According to DFT-r2SCAN, MnCoF6 (R-3) (remark: not the ground state) has a largest local magnetic moment (spin contribution) of 2.667 Bohr magnetons.
According to HSE12s, HfPtNiZn (Imm2) has a density of states N(E) averaged over approximately EF ± 0.4 eV of 0.463 states/eV per atom.
At the WC level, CsHSe3 (P2_1) shows a calculated minimum direct band gap of 1.324 eV.
According to DFT-r2SCAN, ordered Mg0.4Zn0.6Te (I-4m2) (+0.75% strain applied along the [110] axis) has an average volume per atom of 30.7 Å³/atom.